Computed values

formula; space group; case; functional; remark; result; expt.
LiLa2TaO6; R-3; -; DFT-HSE06; -; "ε∞ 4.25; lowest zone-centre optical mode frequency -61 1/cm; highest zone-centre vibrational frequency including the LO shift 771 1/cm"; -
monoclinic trizinc diborate; -; -; DFT-r2SCAN; -; "vertical energy spacing from the valence band edge to the next band below 0.09 eV; smallest vertical gap to the next band up among states near the conduction band edge 1.16 eV; closest approach in energy of the top valence band to the next lower band around the VBM 0.02 eV; abs(Ec↑ − Ec↓) 0.00 eV; energy separation between the VBM and the opposite-spin valence band edge 0.00 eV"; -
ZrBeGe; P6_3/mmc; -; PBEsol with the coupling to phonons; -; electronic specific heat coefficient γ 0.98 mJ/(mol K²); -
cubic perovskite CsYbF3; -; -; r2SCAN+rVV10; -; magnetic moment 0.0 μB/atom; -
calcium carbodiimide (CaCN2); R-3m; -; DFT-HSE06; -; magnetic moment 0.0 μB/atom; -
IrPt2Be2Zn; P4/mmm; -; HSE06, intrinsic part, bands filled at 300 K; -; "spin-Hall conductivity (SHC) at the HSE06 level 332 ħ/e S/cm; collinear spin Hall conductivity from HSE06 with spins parallel to the spin current 80 ħ/e S/cm"; -
YPd2In; P63/mmc; -; DFT-r2SCAN; -; "crystallographic density Dx 8.66 g/cm3; signed distance to the hull of all other phases (positive above) 13 meV atom⁻¹; E_coh 4.54 eV atom⁻¹; DOS at EF 0.52 per eV per atom"; -
Sc2BeZn; Fm-3m; -; DFT-r2SCAN; -; "signed distance to the hull of all other phases (positive above) 63 meV atom⁻¹; DOS at EF 0.71 per eV per atom"; -
Mg3Hg4Sn; P4/mmm; -; DFT-r2SCAN; -; formation energy per atom -0.1 eV atom⁻¹; -
antimony telluride iodide (SbTeI); Pnma; -; r2SCAN+rVV10; -; "crystallographic density Dx 5.86 g/cm3; signed distance to the hull of all other phases (positive above) -26 meV atom⁻¹; E_coh 2.51 eV atom⁻¹"; density = 5.96 g/cm³ (298 K, X-ray)
Ca2Mg7Hg2; Ibam; -; DFT-r2SCAN; -; magnetic moment 0.0 μB/atom; -
YbRhIn5; P4/mmm; -; DFT-PBEsol; -; 300 K nanowire resistivity for a square cross section 8 nm on a side 26.1 uOhm cm; -
NaZnP; P4/nmm; -; DFT-r2SCAN; -; "effective hole mass mh* along the direction of largest mass 2.74 mₑ; vertical energy spacing from the valence band edge to the next band below 0.00 eV; smallest vertical gap to the next band up among states near the conduction band edge 0.47 eV; closest approach in energy of the top valence band to the next lower band around the VBM 0.00 eV; average effective mass of the heavier carrier 0.45 mₑ"; -
Pr4O5Se; Cm; -; DFT-r2SCAN; 4f moments left out; magnetic moment 0.0 μB/atom; -
KCuSn4Te5; I-4; -; DFT-r2SCAN; -; "effective hole mass mh* along the direction of largest mass 0.43 mₑ; m*_DOS,h 0.94 mₑ; vertical energy spacing from the valence band edge to the next band below 0.52 eV; closest approach in energy of the top valence band to the next lower band around the VBM 0.29 eV; n-type Fermi surface complexity factor Nv*K* 15.1"; -
ScTiN2; R-3m; -; DFT-PBEsol; -; "crystallographic density Dx 4.98 g/cm3; DOS at EF 0.32 per eV per atom"; -
MgTi3N4; Cmmm; -; DFT-r2SCAN; -; "flat-surface absorptance averaged over the solar spectrum 49 %; visible light transmission (VLT) at 200 nm film thickness 1 %; ratio of the two largest principal plasma energies (smaller/larger) 1"; -
rock-salt CaO; Fm-3m; -; DFT-r2SCAN; -; "crystallographic density Dx 3.38 g/cm3; E_coh 5.68 eV atom⁻¹"; density = 3.32 g/cm³ (293 K, approximate), cohesive energy = 5.51 eV per atom
Ca3Lu2Sn3O12; Ia-3d; -; DFT-r2SCAN; -; calculated energy gap 2.8 eV; -
Hf3N; P63/mmc; -; DFT-r2SCAN; -; "crystallographic density Dx 13.25 g/cm3; signed distance to the hull of all other phases (positive above) 80 meV atom⁻¹; E_coh 6.94 eV atom⁻¹; DOS at EF 0.81 per eV per atom"; -
(NOF2)(BF4); Cm; -; optB86b-vdW; -; "crystallographic density Dx 2.22 g/cm3; signed distance to the hull of all other phases (positive above) 54 meV atom⁻¹"; -
cadmium diarsenide (CdAs2); I4_122; -; DFT-r2SCAN; -; formation energy per atom -0.1 eV atom⁻¹; formation enthalpy = -17.5 kJ/mol (tetragonal, 298 K)
K2PtTe2; Immm; temperature: 300; self-consistent phonons (a learned potential corrected by r2SCAN+rVV10, on DFT's structure as the potential relaxed it when warm); -; "static frequency of the softest supercell mode at 300 K from SCPH with an r2SCAN-corrected MLIP 11 1/cm; SCPH static frequency of the lowest cell-doubling phonon at 300 K with an r2SCAN-corrected MLIP 16 1/cm; static frequency of the lowest-lying zone-centre optic mode at 300 K by SCPH with an interatomic potential corrected to the r2SCAN level 47 1/cm; lattice anharmonicity σ at 300 K calculated by SCPH with an r2SCAN+rVV10-corrected machine-learning force field 0.22; volume at 300 K from SCPH with an r2SCAN-corrected machine-learned potential 32.38 Å³/atom; vibrational free energy at 300 K from SCPH with an r2SCAN-corrected potential -59.0 meV atom⁻¹"; -
Ti2VRe6Al3; Immm; -; DFT-r2SCAN; -; magnetic moment 0.0 μB/atom; -